First-principles data

Compound & System & Theory & Remark & Minimum O–Hf bond length [Å] & Distance from O to its farthest bonded Hf neighbor [Å] & O–Hf bond length to the adsorbate [Å] \\
\hline
a-HfO$_{2}$ with OH coverage of 6.7 nm⁻² & surface O atom (bonded to 3 Hf, and to Hf of the adsorbate; 3.7 Å below the adsorbate-free surface's top heavy atom; one of 2 alike) beside intact adsorbed HfF4, coverage 0.84 × 10¹⁴ cm⁻² & r2SCAN+rVV10 & one small patch, and a learned potential made the glass & 2.08 & 2.39 & 2.16 \\